Computed values

compound; system; method; remark; result
CO adsorbed on Al/Ni-terminated NiAl(110); -; optB88-vdW//rev-vdW-DF2; the same calculation in rev-vdW-DF2 missed its lab check; "adsorption energy (negative if bound) -1.23 eV; formation energy (against CH4(g), H2O(g) and H2(g)) 1.40 eV"
Hdmpd adsorbed on Ru(10-11); Hdmpd: 2,4-dimethyl-1,3-pentadiene; rev-vdW-DF2; this method missed its lab check; "adsorption energy (negative if bound) -2.76 eV; formation energy (against CH4(g) and H2(g)) 3.64 eV"
MoO2Cl adsorbed on Mo(110); -; optB88-vdW//rev-vdW-DF2; "the same calculation in rev-vdW-DF2 missed its lab check; some starts fell apart, so it may be short-lived"; "adsorption energy (negative if bound) -5.48 eV; formation energy (against Mo(s), HCl(g), H2O(g) and H2(g)) -4.02 eV"
Al(CH3)3 adsorbed on Al-terminated θ-CuAl2(001) precovered with 15.7 Al per nm²; 1.46 nm² cell; r2SCAN+rVV10//rev-vdW-DF2; "the same calculation in rev-vdW-DF2 missed its lab check on clean surfaces; the surface itself rearranges; an adsorbed state may be short-lived"; "adsorption energy (negative if bound) -1.15 eV; change in adsorption energy from the clean surface (positive if weaker) -0.01 eV"
NH2 on bare tetragonal rutile TiO2(110); molecular adsorption, coverage 0.87 nm⁻²; RPBE-D3//r2SCAN+rVV10; "not checked against measurements; depends on the slab's thickness"; adsorption energy (negative if bound) -1.04 eV
MgCp2 adsorbed on α-quartz SiO2(0001) with 9.7 geminal silanols per nm²; coverage 0.70 per nm², intact; r2SCAN+rVV10; this method missed its lab check; adsorption energy (negative if bound) -0.51 eV
benzene adsorbed on Si(100)-(2×1), with one Cl on each dimer atom; molecular adsorption, coverage 0.85 nm⁻²; HSE06-D3//r2SCAN+rVV10; not checked against measurements; adsorption energy (negative if bound) -0.33 eV
H2O adsorbed on fluorinated α-Al2O3(0001), with 5.1 terminal F and 5.1 bridging F per nm²; coverage 0.73 per nm², intact; HSE06-D3//r2SCAN+rVV10; "not checked against measurements; a bond of the surface opens"; adsorption energy (negative if bound) -1.34 eV
SiH2F2 on Ir(211); -; r2SCAN+rVV10//rev-vdW-DF2; "the same calculation in rev-vdW-DF2 missed its lab check; some starts fell apart, so it may be short-lived"; "adsorption energy (negative if bound) -0.45 eV; formation energy (against HF(g), SiH4(g) and H2(g)) -3.05 eV"
GaMe3 adsorbed on fluorinated bixbyite In2O3(111), with 3.4 bridging F per nm²; molecular adsorption, coverage 0.56 nm⁻²; ωB97M-V//r2SCAN+rVV10; "not checked against measurements; at best metastable, as a reacted form is lower in r2SCAN+rVV10"; adsorption energy (negative if bound) -1.37 eV
SiH2(NMe2)2 adsorbed on hydroxylated monoclinic HfO2(-111), with 2.3 terminal OH and 2.3 bridging OH per nm²; molecular adsorption, coverage 0.76 nm⁻²; rev-vdW-DF2//r2SCAN+rVV10; "not checked against measurements; a bond of the surface opens"; adsorption energy (negative if bound) -1.06 eV
GaMe3 adsorbed on β-Si3N4(0001) with 6.0 NH2 and 6.0 NH per nm²; molecular adsorption, coverage 0.67 nm⁻²; CCSD(T)-corrected RPA+rSE//r2SCAN+rVV10; not checked against measurements; adsorption energy (negative if bound) -1.01 eV
acetylacetone (enol) adsorbed on W(110), with half a layer of O in threefold hollows (2×1); coverage 0.88 per nm², intact; r2SCAN+rVV10; not checked against measurements; adsorption energy (negative if bound) -1.18 eV
AlMe2Cl adsorbed on TiN(111), with a full layer of F in the places of the next N; molecular adsorption, coverage 1.08 nm⁻²; rev-vdW-DF2; "not checked against measurements; an idealized termination; counts from the monomer, though the vapour can be largely dimers"; adsorption energy (negative if bound) -0.44 eV
single-atom Cl adsorbate on the mixed Hf+N termination of HfN(100); -; r2SCAN+rVV10//rev-vdW-DF2; "the same calculation in rev-vdW-DF2 missed its lab check; the program warned about an electronic state"; "adsorption energy (negative if bound) -5.07 eV; formation energy (against HCl(g) and H2(g)) -2.81 eV"
MeOH adsorbed on hydroxylated β-Ga2O3(010), with 5.8 terminal OH and 5.8 bridging OH per nm²; molecular adsorption, coverage 0.73 nm⁻²; r2SCAN+rVV10; not checked against measurements; adsorption energy (negative if bound) -1.10 eV